Calculated properties

| Compound | System | Method | Remark | Result |
|---|---|---|---|---|
| interstitial O at the coincidence interface of tetragonal MoSi2(110) with two sheets of graphene | one solute atom in 0.71 nm², cells matched 4:13 at the surfaces, in-plane twist 13.9°, graphene strains 2.1% and 1.8% | RPBE+D4 | the same calculation in r2SCAN missed its lab check; an idealized interface, with no sites tried inside the graphene | segregation-induced change in the ideal work of separation per solute atom left on the graphene side (Rice-Wang, negative = embrittling) 4.05 eV |
| Sb at the fcc Cu Σ5 (210)[001] symmetric tilt GB | one impurity atom per 0.86 nm² | RPBE | only its sign in r2SCAN was checked against measurements | change in ideal work of separation per segregant atom, Rice-Wang thermodynamic model, segregant remaining at its as-fractured site (negative if embrittling) -1.13 eV |
| Zr at the bcc Mo Σ9 (221)[1-10] symmetric tilt GB | one impurity atom per 0.89 nm² | DFT (PBEsol) | only its sign in r2SCAN was checked against measurements | change in Griffith work of interfacial separation per solute atom (Rice-Wang, negative if embrittling), solute at the energetically preferred site on either fracture surface 0.09 eV |
| S at the Cu(111)/bilayer graphene coincidence interface | one solute atom in 0.66 nm², cells matched 12:13 at the surfaces, in-plane twist 16.1°, graphene strains -1.5% and -1.5% | RPBE+D4 | the same calculation in r2SCAN missed its lab check; an idealized interface, with no sites tried inside the graphene | segregation-induced change in the ideal work of separation per solute atom left on the graphene side (Rice-Wang, negative = embrittling) 3.54 eV |
| interstitial O at the coincidence interface of B20 CoSi(001) with N-terminated TiN(111) | one solute atom per 1.15 nm², matched at 6:15 surface cells, rotated by 0°, TiN strained by 1.5% and -2.4% | DFT (PBEsol) | the same calculation in r2SCAN missed its lab check; an idealized interface, with no sites tried inside the TiN; the interface was relaxed in a higher electronic state | Rice-Wang ΔW_sep per solute, solute retained on the cleaved CoSi surface (< 0 embrittling) -1.05 eV |
| interstitial N at the (131) twin grain boundary in C54-phase TiSi2 | boundary solute density of one atom per 0.73 nm², a, b and c assigned from shortest to longest axis | DFT (PBEsol) | not checked against measurements | change in Griffith work of interfacial separation per solute atom (Rice-Wang, negative if embrittling), solute at the energetically preferred site on either fracture surface -1.04 eV |
| C-segregated Cu(001)/TiN(001) coincidence interface | Γ = 1/0.83 atoms/nm², 13:9 interface supercell, twisted by 33.7°, TiN lattice strained 1.5% and 1.5% | DFT (r2SCAN) | this method missed its lab check; an idealized interface, with no sites tried inside the TiN | effect of solute on work of separation, per solute atom, Rice-Wang (positive = cohesion-enhancing, negative = embrittling), Cu-side fracture surface carrying the solute 0.28 eV; ΔW_sep per unit area, solute staying with the Cu slab on separation 0.05 J m-2 |
| N segregant at the Σ11 (113)[1-10] STGB in fcc Ir | one impurity atom per 0.86 nm² | RPBE | only its sign in r2SCAN was checked against measurements | change in Griffith work of interfacial separation per solute atom (Rice-Wang, negative if embrittling), solute at the energetically preferred site on either fracture surface -2.96 eV |